[B3LYP-D4/C-PCM] reaction intermediate for Al–N bond cleavage by Cl⁻ in Al(OH)2(H2O)-NHAl(OH)2(H2O) (AlN cluster model) in aqueous solution, 3 further explicit waters, etchant at 1 mol/L, a path on which the metal first binds the new group; at this point: with the bond whole and a new group other than water on the metal: Al-N bond distance (bond to the leaving group) = 1.907 Å, aluminum–chlorine distance in the new bond = 2.195 Å, angle between the newly bound group and the leaving group at the reaction center = 107 deg